Calculated properties

orthorhombic SrNiC2(102) [#38], Ni-terminated, with Sr beneath, from the bulk band edges by DFT-HSE06 => IP 3.50 eV
tetragonal Ag2InGaS4(101) [#82], S-terminated, with In beneath, from the bulk band edges by DFT-r2SCAN => IP 6.02 eV
galena (PbS) [Fm-3m], (111) surface, ending in half a plane of Pb over S, from the bulk band edges by r2SCAN+rVV10 => IP 3.86 eV; vs measured: PbS (Fm-3m): ionisation energy = 5 eV (photoemission threshold)
orthorhombic Ag2SnGeS4(010) [#31], terminated by 2 S, with 2 Ag beneath, from the bulk band edges by DFT-HSE06 => IP 5.91 eV
rhombohedral NaSr3NbO6(11-20) [#167], terminated by 2 Sr, with 2 O beneath, from the bulk band edges by DFT-r2SCAN => IP 3.86 eV
orthorhombic Ag2GeTeS2(010) [#44], Ag-terminated, with S beneath, from the bulk band edges by DFT-HSE06 => IP 5.58 eV
Ba2In2O5 [Pmm2], (100) surface, ending in Ba2O2 over In2O3, from the bulk band edges by DFT-r2SCAN => IP 2.53 eV
natrotantite (Na2Ta4O11), (10-14) face, terminated by 2 O, with Ta2O beneath, from the bulk band edges by DFT-HSE06 => IP 8.58 eV
monoclinic Zn3Mn3O8(001) [#12], terminated by half a layer of Mn, with Zn beneath, from the bulk band edges by DFT-r2SCAN => IP 3.40 eV
thortveitite-type In2Si2O7(110), terminated by 2 O, with In beneath, from the bulk band edges by DFT-r2SCAN => IP 7.84 eV
orthorhombic Ba2ZrF8(100) [#62], Ba-terminated, with 2 F beneath, from the bulk band edges by DFT-r2SCAN => IP 7.81 eV
Cu2CdGeTeSe3 [Cm], (20-1) surface, ending in Te over 2 Cu, from the bulk band edges by DFT-HSE06 => IP 5.83 eV